Simulation summary

At the PBEsol level, tungsten at an interstitial site (W_i) in diamond cubic elemental silicon (neutral) (remark: from a small supercell, whose images affect the defect strongly) shows a W–Si distance to the 4 nearest Si neighbors of 2.45 Å, a W–Si stretching force constant for the 4 nearest Si neighbors of 6.7 eV/Å², a distance from W to each of its 5th through 10th closest Si neighbors of 2.73 Å and a W–Si stretching force constant for the 5th to 10th nearest Si atoms of 2.8 eV/Å².
At the r2SCAN level, a tungsten-on-carbon substitution (W_C) in 4H-carborundum (space group P6_3mc, no. 186) (4H polytype, hexagonal (h) C site, neutral, W relaxed off the site, like an interstitial beside a vacancy) shows a tungsten–silicon separation for the 4th closest Si in the combined coordination environment of W and its unrelaxed site of 2.64 Å and a longitudinal spring constant between tungsten and its 4th nearest silicon atom among the neighbors of its relaxed and initial positions of 1.6 eV/Å².